Simulation summary

We ran HSE06 on ordered Ba$_{0.5}$Ca$_{0.5}$As(11$\bar{2}$0) surface [P$\bar{6}$m2] (9.4 Å film) and found that its surface energy per unit area is 0.8 J m⁻².
We ran r2SCAN+rVV10 on TlSe-type In$_{0.5}$Ga$_{0.5}$Te(100) surface (4.1 Å film) and found that its electron affinity is 4.4 eV.
When a 2D sheet of KSnFI$_2$ [P2$_1$/m] (2 layers) is calculated with TM, the theoretical band-gap energy is 2.8 eV.
When CsCaMnCl$_6$(100) surface [C2] (3.5 Å film) is calculated with HSE06, the highest spin magnetic moment among all atomic sites is 3.736 Bohr magnetons.